DFT results

revPBE predicts that Mo2W2TaC5 (P3m1) (P3m1 ordered phase, 7% dissimilar pairs) (remark: doubtful: it includes the strain energy of another functional's geometry) has an energy relative to the P3m1 order with 20% unlike pairs of -0.432 meV/atom.
PBE+D3(BJ) gives Mo2S3Te (P-6m2) (P3m1 order with 15% unlike pairs) an energy relative to the P3m1 order with 20% unlike pairs of 7.030 meV/atom.
GFN1-xTB (tight binding) predicts that InGa2BP4 (P3m1) (P3m1 order with 10% unlike pairs) has an energy relative to the P3m1 order with 20% unlike pairs of 8.350 meV/atom.
PET-OMat-S (machine-learned potential) predicts that Ge2SbInTe5 (P3m1) (P3m1 order with 10% unlike pairs) (remark: doubtful: it includes the strain energy of another functional's geometry) has an energy relative to the P3m1 order with 20% unlike pairs of 1.402 meV/atom.
Stillinger-Weber (force field) gives Zn2HgCdSe4 (P3m1) (P3m1 ordered phase, 10% dissimilar pairs) an energy relative to the P3m1 order with 20% unlike pairs of 0.023 meV/atom.
DFT (PBEsol) predicts that SnGe5Si2 (P3m1) (P3m1 ordered phase, 10% dissimilar pairs) has an energy relative to the P3m1 order with 20% unlike pairs of 0.222 meV/atom.
DFT (PBE) predicts that PbGe2SnTe5 (P3m1) (P3m1 ordered phase, 10% dissimilar pairs) (remark: doubtful: it includes the strain energy of another functional's geometry) has an energy relative to the P3m1 order with 20% unlike pairs of 6.504 meV/atom.
DFT (PBE) gives Hg4S2SeTe (P3m1) (P3m1 ordered phase, 10% dissimilar pairs) an energy relative to the P3m1 order with 20% unlike pairs of 0.113 meV/atom.
MACE-MPA-0 (machine-learned potential) gives Zn3HgCd2Te6 (P3m1) (P3m1 ordered phase, 40% dissimilar pairs) an energy relative to the P3m1 order with 20% unlike pairs of 1.182 meV/atom.
SevenNet-l3i5 (machine-learned potential) gives Zn2HgMgS4 (P3m1) (P3m1 ordered phase, 30% dissimilar pairs) an energy relative to the P3m1 order with 20% unlike pairs of -2.442 meV/atom.
DFT-LDA predicts that Ge2BiAsTe5 (P3m1) (P3m1 ordered phase, 10% dissimilar pairs) (remark: doubtful: it includes the strain energy of another functional's geometry) has an energy relative to the P3m1 order with 20% unlike pairs of 13.73 meV/atom.
DFT-LDA predicts that ZnHgCd2Te4 (P3m1) (P3m1 ordered phase, 40% dissimilar pairs) (remark: doubtful: it includes the strain energy of another functional's geometry) has an energy relative to the P3m1 order with 20% unlike pairs of 0.883 meV/atom.
DFT (PBE) gives Cd4SSeTe2 (P3m1) (P3m1 ordered phase, 40% dissimilar pairs) an energy relative to the P3m1 order with 20% unlike pairs of 2.204 meV/atom.
r2SCAN meta-GGA gives SnSSe (P3m1) (P3m1 ordered phase, 40% dissimilar pairs) (remark: doubtful: it includes the strain energy of another functional's geometry) an energy relative to the P3m1 order with 20% unlike pairs of 2.696 meV/atom.
PET-OMat-S (machine-learned potential) gives Zn2CdMgS4 (P3m1) (P3m1 ordered phase, 30% dissimilar pairs) an energy relative to the P3m1 order with 20% unlike pairs of 2.509 meV/atom.
PBE+U gives Zn4MnS5 (P3m1) (P3m1 ordered phase, 10% dissimilar pairs) (remark: doubtful: it includes the strain energy of another functional's geometry) an energy relative to the P3m1 order with 20% unlike pairs of -0.195 meV/atom.